DFT results

r2SCAN+rVV10 with HSE06 band edges predicts that NaCl-type NaH (100) grown on monoclinic Ag₂SiS₃ (001) has a barrier height for holes going from NaH to Ag₂SiS₃ of 0.143 eV and a barrier height for electrons going from Ag₂SiS₃ to NaH of 2.53 eV.